Computed values

| compound | space group | system | functional | remark | DOS within ~0.2 eV of EF [states/eV per atom] |
|---|---|---|---|---|---|
| NaO3 | P2_1, No. 4 | under an applied pressure of 20 GPa | r2SCAN | doubtful: the cell's symmetry or starting geometry may have kept it from a lower structure | 0.528 |
| Mg3Ir2PtIn3 | P-62m, No. 189 | - | MS-PBEl | - | 0.444 |